DFT results

formula  space group  functional  result
scheelite-type NaErW₂O₈  I-4  r²SCAN  effective mass of electrons in the (001) plane 1.7 m₀
CuGa₂AsTe₂  I-4m2  r²SCAN+rVV10  effective mass of electrons in the (001) plane 0.065 m₀; c-axis electron effective mass 0.074 m₀
MnAlCl₆  C2  r²SCAN+U+rVV10  effective electron mass along a* 2.0 m₀; b-axis electron effective mass 3.6 m₀; c-axis electron effective mass 3.7 m₀
Pb₂PdBr₆  P2₁/c  r²SCAN+rVV10  b-axis electron effective mass 1.9 m₀; me* (14° from [001]) 2.2 m₀; electron mass in a direction 14° away from the perpendicular to the b–c plane 3.7 m₀
SrTi₂O₅  Cmcm  r²SCAN  electron effective mass along the a axis 1.1 m₀; c-axis electron effective mass 2.4 m₀; b-axis electron effective mass 26 m₀
stannite-type Cu₂MnGeSe₄  -  r²SCAN  effective mass of electrons in the (001) plane 0.18 m₀; c-axis electron effective mass 0.16 m₀
NaIn(AsO₄)F  C2/c  r²SCAN  b-axis electron effective mass 0.40 m₀; electron mass 12° off the [101] direction 0.42 m₀; electron mass 5° off the [10−1] direction 0.46 m₀
Cd(SH)Cl  Pmn2₁  r²SCAN  electron effective mass along the a axis 0.29 m₀; b-axis electron effective mass 0.31 m₀; c-axis electron effective mass 0.40 m₀
C13H10CuN2O4  P21  r²SCAN+rVV10  electron effective mass along the a axis 4.1 m₀; b-axis electron effective mass 35 m₀
HgCd₃Te₄  I-42m  r²SCAN+rVV10  effective mass of electrons in the (001) plane 0.072 m₀; c-axis electron effective mass 0.074 m₀
SnF₂  Cc  r²SCAN+rVV10  conduction-band effective mass at 7° from the a axis 0.45 m₀; b-axis electron effective mass 1.1 m₀; conduction-band effective mass at 7° from the normal to the (001) plane 1.1 m₀
Gd2S3-type Sc2O3  Pnma  r²SCAN  c-axis electron effective mass 0.82 m₀; electron effective mass along the a axis 0.87 m₀; b-axis electron effective mass 0.94 m₀
CsRb₂CaCl₅  Immm  r²SCAN+rVV10  c-axis electron effective mass 0.46 m₀; electron effective mass along the a axis 0.48 m₀; b-axis electron effective mass 0.52 m₀
Fr₂Pd₃Te₄  Fmmm  r²SCAN+rVV10  electron effective mass along the a axis 0.47 m₀; c-axis electron effective mass 0.90 m₀; b-axis electron effective mass 1.0 m₀
SrBiCuS₃  Pnma  r²SCAN  b-axis electron effective mass 0.50 m₀; electron effective mass along the a axis 0.90 m₀; c-axis electron effective mass 3.3 m₀
CsLiTiSe3  Cmcm  r²SCAN+rVV10  c-axis electron effective mass 0.38 m₀; electron effective mass along the a axis 0.83 m₀; b-axis electron effective mass 14 m₀
K₂Li₂GeO₄  P-1  r²SCAN  electron mass 12° off the [011] direction 0.46 m₀; electron mass in a direction 10° away from the perpendicular to the b–c plane 0.49 m₀; effective electron mass at 24° to the b* axis 0.51 m₀
MgNiF6  R-3  r²SCAN+U  effective mass of electrons in the (001) plane 14 m₀; c-axis electron effective mass 7.0 m₀
C6H8AgIN2  P-1  r²SCAN+rVV10  electron effective mass along the a axis 1.0 m₀; me* (5° from [001]) 4.3 m₀; effective electron mass at 4° to the b* axis 20 m₀
3R-WSe₂  -  r²SCAN+rVV10  effective mass of electrons in the (001) plane 0.60 m₀; c-axis electron effective mass 0.48 m₀
GaVMoO₆  P4₂nm  r²SCAN+U  effective mass of electrons in the (001) plane 2.2 m₀; c-axis electron effective mass 3.0 m₀
KLi₂Cu₃As₂  R-3m  r²SCAN  effective mass of electrons in the (001) plane 0.13 m₀; c-axis electron effective mass 1.9 m₀
MgInCrO₄  P4₁22  r²SCAN+U  effective mass of electrons in the (001) plane 0.39 m₀; c-axis electron effective mass 0.42 m₀
LiYS₂  R-3m  r²SCAN  effective mass of electrons in the (001) plane 0.46 m₀; c-axis electron effective mass 0.57 m₀
orthorhombic NaOH  -  r²SCAN+rVV10  c-axis electron effective mass 0.48 m₀; electron effective mass along the a axis 0.49 m₀; b-axis electron effective mass 0.57 m₀
fergusonite ErNbO₄  -  r²SCAN  me* (9° from [001]) 1.2 m₀; electron mass in a direction 9° away from the perpendicular to the b–c plane 2.0 m₀; b-axis electron effective mass 5.7 m₀
Y2SiBr2  R-3m  r²SCAN+rVV10  effective mass of electrons in the (001) plane 0.22 m₀
C₅H₉NO  P2₁/c  r²SCAN+rVV10  me* (3° from [001]) 2.3 m₀; b-axis electron effective mass 3.0 m₀; electron mass in a direction 3° away from the perpendicular to the b–c plane 3.6 m₀
ScTaSi₂O₈  I-4m2  r²SCAN  effective mass of electrons in the (001) plane 1.7 m₀; c-axis electron effective mass 5.5 m₀
NaLiTeCl6  P-31c  r²SCAN+rVV10  effective mass of electrons in the (001) plane 8.5 m₀; c-axis electron effective mass 4.5 m₀
TlH₂Br₃  C2/c  r²SCAN+rVV10  electron mass 11° off the [10−1] direction 0.51 m₀; b-axis electron effective mass 0.76 m₀; electron mass 15° off the [101] direction 1.1 m₀
InPS₄  C222₁  r²SCAN+rVV10  c-axis electron effective mass 0.38 m₀; electron effective mass along the a axis 0.68 m₀; b-axis electron effective mass 0.89 m₀